Compound & System & Functional & Remark & Result \\
\hline
elementary step MoF4* + * → MoF3* + F* on Mo(111) & - & harmonic transition-state theory on rev-vdW-DF2 & this method missed its lab check on barriers; no saddle, as the path falls straight to the products; a reactant or product has no intact minimum & common logarithm of the rate constant of the back reaction in s⁻¹ per site, at 300 °C and unit coverages 4.4 \\
MoSi2(112) surface reaction SiF3CH3* → SiF2CH3* + F* (tetragonal structure, Si-terminated slab, 14.5 at./nm² of preadsorbed F) & 1.24 nm² cell & harmonic transition-state theory on rev-vdW-DF2 & this method missed its lab check on clean surfaces' barriers; the surface itself rearranges; the layer rearranges into a higher form than its reference, and a lower one may exist; an adsorbed state may be short-lived; the layer has a lower arrangement that the search missed; counts from the reactant's rearranged layer; the top may be too high, as its layer is in a higher form than the reactant's; may include a further rebuilding of the surface & common logarithm of the rate constant of the back reaction in s⁻¹ per site, at 300 °C and unit coverages 3.0 \\
conversion of adsorbed TiBr4 and adsorbed SiH3 into adsorbed TiBr3 and adsorbed SiH3Br on Si-terminated C54-TiSi2(111) & - & harmonic transition-state theory on RPBE//rev-vdW-DF2 & a pose with a barely broken bond is lower & common logarithm of the rate constant of the back reaction in s⁻¹ per site, at 300 °C and unit coverages 5.5 \\
the reaction cyclo[C(CH2CH3)CH2CH2CH2CH]* → cyclo[C(CH2CH3)CH2CH2CHCH]* + H* on Ru(0001) & - & harmonic transition-state theory on RPBE//rev-vdW-DF2 & - & common logarithm of the rate constant of the back reaction in s⁻¹ per site, at 300 °C and unit coverages 7.9; log10 of the reactive sticking coefficient at 300 °C -9.3 \\